Calculated properties

We ran HSE06+D3 on monoclinic RbTaSI₄ (space group C2) and found that its mean atomic volume is 39.0 A^3/atom.